{"compound": "bare TiN(100)", "system": "reaction [C2H3O2]* + Ru(dmbd)(CO)3 → [C2H3O2]Ru(dmbd)(CO)2* + CO (Ru(dmbd)(CO)3 = tricarbonyl(2,3-dimethylbutadiene)ruthenium) at a full inhibitor layer of acetic acid (bound by AcOH → C2H3O2* + ½ H2; 5.6 per nm²), less one molecule per cell,, 1.78 nm² cell, gas at 10 Pa", "method": "transition-state theory on rev-vdW-DF2//r2SCAN+rVV10", "remark": "not checked against measurements; a spectator ligand has slipped on or left its metal; an upper limit; assumes that the by-product leaves freely; its electronic state is in doubt; no saddle was found; the final products' energy is unknown; the products lie above the transition state; with estimated vibrations", "log10 of the site-normalized net reaction rate in s⁻¹ at 150 °C, with competing channels neglected": -26.3, "log10 of the site-normalized net reaction rate in s⁻¹ at 250 °C, with competing channels neglected": -21.8, "log10 of the site-normalized net reaction rate in s⁻¹ at 350 °C, with competing channels neglected": -18.8}
{"compound": "clean W(110) surface", "system": "reaction MoOCl4 → MoOCl3* + Cl* at a full inhibitor layer of aniline (bound by aniline → C6H6N* + ½ H2; 2.0 per nm²), less one molecule per cell,, A = 1.48 nm², P = 10 Pa", "method": "transition-state theory on optB88-vdW//r2SCAN+rVV10", "remark": "not checked against measurements; the product can fall back, so it assumes a further step that takes 1 s; with estimated vibrations", "log10 of the site-normalized net reaction rate in s⁻¹ at 250 °C, with competing channels neglected": 3.7, "log10 of the site-normalized net reaction rate in s⁻¹ at 400 °C, with competing channels neglected": 3.0, "log10 of the site-normalized net reaction rate in s⁻¹ at 550 °C, with competing channels neglected": 2.5}
{"compound": "model native oxide of Cu: Cu2O(100), bridging OH coverage 5.6 per nm²", "system": "reaction O-H* + Ru(PhEt)(Et-chd) → O-Ru(Et-chd)(PhEt·H)* (Ru(PhEt)(Et-chd) = (1-ethyl-1,4-cyclohexadiene)(ethylbenzene)ruthenium), A = 1.43 nm², P = 10 Pa", "method": "transition-state theory on r2SCAN+rVV10", "remark": "this method missed its lab check on sticking probabilities; a lower path may exist; crowded by its periodic images; the product can fall back, so it assumes a further step that takes 1 s; with estimated vibrations", "log10 of the site-normalized net reaction rate in s⁻¹ at 150 °C, with competing channels neglected": -13.1, "log10 of the site-normalized net reaction rate in s⁻¹ at 250 °C, with competing channels neglected": -13.7, "log10 of the site-normalized net reaction rate in s⁻¹ at 350 °C, with competing channels neglected": -14.0, "log10 of the site-normalized net reaction rate in s⁻¹ at 450 °C, with competing channels neglected": -14.3}
{"compound": "clean Mo(110) surface", "system": "reaction InMe3 → InMe2* + Me* (InMe3 = trimethylindium) at a full inhibitor layer of butanethiol (bound by BuSH → C4H9S* + ½ H2; 5.9 per nm²), A = 1.54 nm², P = 10 Pa", "method": "transition-state theory on r2SCAN+rVV10", "remark": "not checked against measurements; a higher saddle may lie on the way; from a constrained structure, not a true saddle; the inhibitors move aside, over an unknown barrier; the product can fall back, so it assumes a further step that takes 1 s; with estimated vibrations", "log10 of the site-normalized net reaction rate in s⁻¹ at 150 °C, with competing channels neglected": -27.4, "log10 of the site-normalized net reaction rate in s⁻¹ at 250 °C, with competing channels neglected": -25.0, "log10 of the site-normalized net reaction rate in s⁻¹ at 350 °C, with competing channels neglected": -23.3}
{"compound": "clean Ru(0001) surface", "system": "reaction Hacac → C5H7O2* + H* (by C-H scission; Hacac = acetylacetone (enol)), A = 1.01 nm², P = 10 Pa", "method": "transition-state theory on rev-vdW-DF2//r2SCAN+rVV10", "remark": "this method missed its lab check on sticking probabilities", "log10 of the site-normalized net reaction rate in s⁻¹ at 150 °C, with competing channels neglected": 4.4, "log10 of the site-normalized net reaction rate in s⁻¹ at 250 °C, with competing channels neglected": 4.4, "log10 of the site-normalized net reaction rate in s⁻¹ at 350 °C, with competing channels neglected": 4.3, "log10 of the site-normalized net reaction rate in s⁻¹ at 450 °C, with competing channels neglected": 4.3}
{"compound": "model SiOCH: methylated a-SiO2, 2.8 Si-CH3 nm⁻², 1.4 OH nm⁻²", "system": "reaction O-H* + Ru(EtCp)2 → O-Ru(EtCp)* + EtCpH (Ru(EtCp)2 = bis(ethylcyclopentadienyl)ruthenium) at a full inhibitor layer of benzoic acid (bound by PhCOOH + OH* → C7H5O2* + H2O; 0.7 per nm²), A = 1.45 nm², P = 10 Pa", "method": "transition-state theory on ωB97M-V//r2SCAN+rVV10", "remark": "not checked against measurements; an unconfirmed saddle; one patch of a glass that a learned potential made; the separated products may be too high; the slab may have a lower form; with estimated vibrations", "log10 of the site-normalized net reaction rate in s⁻¹ at 150 °C, with competing channels neglected": -24.1, "log10 of the site-normalized net reaction rate in s⁻¹ at 250 °C, with competing channels neglected": -19.3, "log10 of the site-normalized net reaction rate in s⁻¹ at 350 °C, with competing channels neglected": -16.3}
{"compound": "a-HfO2 with a surface OH coverage of 6.7 per nm²", "system": "reaction O-H* + Hf(MeCp)2Me(OMe) → O-Hf(MeCp)2Me* + MeOH (Hf(MeCp)2Me(OMe) = methoxo(methyl)bis(methylcyclopentadienyl)hafnium) at a full inhibitor layer of butanethiol (bound by BuSH + OH* → C4H9S* + H2O; 3.3 per nm²), A = 1.19 nm², P = 10 Pa", "method": "transition-state theory on r2SCAN+rVV10", "remark": "not checked against measurements; a surface atom is drawn up, over an unknown barrier; an unconfirmed saddle; one patch of a glass that a learned potential made; other bonds change too; the separated products may be too high; with estimated vibrations", "log10 of the site-normalized net reaction rate in s⁻¹ at 150 °C, with competing channels neglected": -13.4, "log10 of the site-normalized net reaction rate in s⁻¹ at 250 °C, with competing channels neglected": -11.8, "log10 of the site-normalized net reaction rate in s⁻¹ at 350 °C, with competing channels neglected": -10.6}
{"compound": "amorphous Si2N2O surface terminated with 1.7 NH2, 3.4 OH and 3.4 NH groups per nm²", "system": "reaction Ru(tmm)(CO)3 → RuC7H6O3* (in which the surface's Si-N bond parts; Ru(tmm)(CO)3 = tricarbonyl(trimethylenemethane)ruthenium), A = 1.18 nm², P = 10 Pa", "method": "transition-state theory on rev-vdW-DF2//r2SCAN+rVV10", "remark": "this method missed its lab check on sticking probabilities; its edge-sharing tetrahedra may be unusually reactive; one patch of a glass that a learned potential made; the slab has a lower form; with estimated vibrations", "log10 of the site-normalized net reaction rate in s⁻¹ at 150 °C, with competing channels neglected": -18.4, "log10 of the site-normalized net reaction rate in s⁻¹ at 250 °C, with competing channels neglected": -15.1, "log10 of the site-normalized net reaction rate in s⁻¹ at 350 °C, with competing channels neglected": -12.8, "log10 of the site-normalized net reaction rate in s⁻¹ at 450 °C, with competing channels neglected": -11.4}
{"compound": "a-Al2O3 with a surface OH coverage of 7.2 per nm²", "system": "reaction O-H* + AlMe3 → O-AlMe2* + CH4 (AlMe3 = trimethylaluminium) at a full inhibitor layer of aniline (bound by aniline + OH* → C6H6N* + H2O; 4.5 per nm²), less one molecule per cell,, A = 1.11 nm², P = 10 Pa", "method": "transition-state theory on rev-vdW-DF2//r2SCAN+rVV10", "remark": "not checked against measurements; one patch of a glass that a learned potential made; the slab has a lower form; with estimated vibrations", "log10 of the site-normalized net reaction rate in s⁻¹ at 150 °C, with competing channels neglected": -3.9, "log10 of the site-normalized net reaction rate in s⁻¹ at 250 °C, with competing channels neglected": -3.7, "log10 of the site-normalized net reaction rate in s⁻¹ at 350 °C, with competing channels neglected": -3.5}
{"compound": "amorphous Si3N4 with 4.3 NH2 and 4.3 NH per nm²", "system": "reaction N-H* + HfCp(NMe2)3 → N-Hf(C5H5)(NMe2)2* + HNMe2 (HfCp(NMe2)3 = (cyclopentadienyl)tris(dimethylamido)hafnium) at a full inhibitor layer of 2,2,6,6-tetramethyl-3,5-heptanedione (enol) (bound by Hthd + NH2* → C11H19O2* + NH3; 1.7 per nm²), 1.16 nm² cell, gas at 10 Pa", "method": "transition-state theory on ωB97M-V//r2SCAN+rVV10", "remark": "not checked against measurements; from a constrained structure, not a true saddle; its edge-sharing tetrahedra may be unusually reactive; one patch of a glass that a learned potential made; the final products' energy is unknown; the slab has a lower form; with estimated vibrations", "log10 of the site-normalized net reaction rate in s⁻¹ at 150 °C, with competing channels neglected": -79.8, "log10 of the site-normalized net reaction rate in s⁻¹ at 250 °C, with competing channels neglected": -65.4, "log10 of the site-normalized net reaction rate in s⁻¹ at 350 °C, with competing channels neglected": -55.6}
{"compound": "bare Co(0001)", "system": "reaction [C5H14NSi]* + Ru(EtCp)2 → EtCp* + [C5H14NSi]Ru(EtCp)* (Ru(EtCp)2 = bis(ethylcyclopentadienyl)ruthenium) at a full inhibitor layer of (dimethylamino)trimethylsilane (bound by SiMe3(NMe2) → SiC5H14N* + ½ H2; 2.0 per nm²), less one molecule per cell,, 1.47 nm² cell, gas at 10 Pa", "method": "transition-state theory on optB88-vdW//r2SCAN+rVV10", "remark": "not checked against measurements; from a constrained structure, not a true saddle; the final products' energy is unknown; with estimated vibrations", "log10 of the site-normalized net reaction rate in s⁻¹ at 150 °C, with competing channels neglected": -34.8, "log10 of the site-normalized net reaction rate in s⁻¹ at 250 °C, with competing channels neglected": -26.5, "log10 of the site-normalized net reaction rate in s⁻¹ at 350 °C, with competing channels neglected": -22.3}
{"compound": "clean Cu(111) surface", "system": "reaction Hf(NMe2)4 → C8H23HfN4* + H* (by C-H scission; Hf(NMe2)4 = tetrakis(dimethylamido)hafnium) at a full inhibitor layer of methanesulfonic acid (bound by MeSO3H → CH3SO3* + ½ H2; 5.4 per nm²), A = 1.48 nm², P = 10 Pa", "method": "transition-state theory on rev-vdW-DF2//r2SCAN+rVV10", "remark": "not checked against measurements; an inhibitor lifts off the surface, over an unknown barrier; an unconfirmed saddle; includes a rearrangement of the surface; the inhibitors move aside, over an unknown barrier; the reference layer relaxed to a lower form; with estimated vibrations", "log10 of the site-normalized net reaction rate in s⁻¹ at 150 °C, with competing channels neglected": -10.6, "log10 of the site-normalized net reaction rate in s⁻¹ at 250 °C, with competing channels neglected": -9.6, "log10 of the site-normalized net reaction rate in s⁻¹ at 350 °C, with competing channels neglected": -8.9}
{"compound": "Mo native oxide, modeled as a-MoO3 with 4.1 OH/nm²", "system": "reaction O-H* + HfCl4 → O-HfCl3* + HCl at a full inhibitor layer of (dimethylamino)trimethylsilane (bound by SiMe3(NMe2) + H* → SiC3H9* + C2H7N; 2.7 per nm²), A = 1.46 nm², P = 10 Pa", "method": "transition-state theory on optB88-vdW//r2SCAN+rVV10", "remark": "not checked against measurements; a surface atom is drawn up, over an unknown barrier; from a constrained structure, not a true saddle; one patch of a glass that a learned potential made; the products lie above the transition state; with estimated vibrations", "log10 of the site-normalized net reaction rate in s⁻¹ at 150 °C, with competing channels neglected": 1.2, "log10 of the site-normalized net reaction rate in s⁻¹ at 250 °C, with competing channels neglected": 1.5, "log10 of the site-normalized net reaction rate in s⁻¹ at 350 °C, with competing channels neglected": 1.7}
{"compound": "Si(110), with one H on each top Si atom", "system": "reaction PCl3 → PCl2* + Cl* (opening one of the surface's Si-Si bonds), 1.25 nm² cell, gas at 10 Pa", "method": "transition-state theory on rev-vdW-DF2//r2SCAN+rVV10", "remark": "this method missed its lab check on sticking probabilities; the product can fall back, so it assumes a further step that takes 1 s; with estimated vibrations", "log10 of the site-normalized net reaction rate in s⁻¹ at 150 °C, with competing channels neglected": -21.4, "log10 of the site-normalized net reaction rate in s⁻¹ at 250 °C, with competing channels neglected": -17.3, "log10 of the site-normalized net reaction rate in s⁻¹ at 350 °C, with competing channels neglected": -15.1, "log10 of the site-normalized net reaction rate in s⁻¹ at 450 °C, with competing channels neglected": -14.7}
{"compound": "amorphous TiO2 with 4.1 OH per nm²", "system": "reaction O-H* + Ru(EtCp)(dmpd) → O-Ru(EtCp)* + Hdmpd (Ru(EtCp)(dmpd) = (2,4-dimethylpentadienyl)(ethylcyclopentadienyl)ruthenium), 1.46 nm² cell, gas at 10 Pa", "method": "transition-state theory on HSE06-D3(BJ)//r2SCAN+rVV10", "remark": "r2SCAN+rVV10 missed its lab check on sticking probabilities; a lower path may exist; one patch of a glass that a learned potential made; the product can fall back, so it assumes a further step that takes 1 s", "log10 of the site-normalized net reaction rate in s⁻¹ at 150 °C, with competing channels neglected": -5.5, "log10 of the site-normalized net reaction rate in s⁻¹ at 250 °C, with competing channels neglected": -1.2, "log10 of the site-normalized net reaction rate in s⁻¹ at 350 °C, with competing channels neglected": 0.9, "log10 of the site-normalized net reaction rate in s⁻¹ at 450 °C, with competing channels neglected": 1.3}